## zinc gallate in Imma
r2SCAN results
mean atomic volume: 10.3 Å³/atom

## (011)-oriented Br3 La6 Si7 surface in Pmmn, Br-terminated, with Si beneath
r2SCAN results
work function Φ: 3.13 eV

## Ca4 Mg1 N6 Si2 in Fddd, substitutional O impurity at the N site (O_N), 32h site at (0.09, 0.37, 0.45)
r2SCAN with HSE06 band edges results
remark: further charges may be stable
unpaired-electron count n_unp at a net charge of +1: 0.00
unpaired-electron count n_unp at a net charge of 0: 1

## Cu1 Nb1 S3 in Pnma, native Cu interstitial (Cu_i), under the most favorable growth conditions for the defect
r2SCAN with HSE06 band edges results
defect formation energy of the +1 charge state for EF at the valence band edge: 0.00 eV
defect formation energy of the 0 charge state for EF at the valence band edge: 0.95 eV

## Al4 O15 Sc2 Sr6 in C2, substitutional Mg impurity at the Sc site (Mg_Sc)
r2SCAN with HSE06 band edges results
(0/-) level relative to the valence band maximum: 1.31 eV
(0/-) level's depth below the conduction band minimum: 4.46 eV

## Li2 Nb1 O6 Ta1 in R3, substitutional W impurity at the Ta site (W_Ta)
HSE06 results
no-phonon line energy for hole trapping by the defect in charge state 0: 4.10 eV
Franck–Condon relaxation energy on hole trapping by the 0 charge state: 1.03 eV
average vibrational quantum for hole capture by a center of charge 0: 88 meV
lower bound on the HR factor for hole capture at charge 0: 11.7
classical barrier ΔEb for non-radiative hole capture in the 0 charge state: 2.30 eV
free-to-bound emission peak (radiative hole capture, initial q = 0): 3.07 eV

## Fe1 P4 Si4 in P1, substitutional C impurity at the P site (C_P), 1a position (0.76, 0.64, 0.56), optimal growth conditions for forming this defect
r2SCAN with HSE06 band edges results
remark: further charges may be stable
defect formation energy of the +1 charge state for EF at the valence band edge: 2.36 eV
defect formation energy of the -1 charge state for EF at the valence band edge: 2.44 eV

## pucherite (bismuth vanadate), self-localized electron
r2SCAN results
self-trapping energy: 0.60 eV
trap level below the conduction band edge: 1.52 eV
lattice deformation energy: 0.92 eV
hopping activation energy Ea: 0.32 eV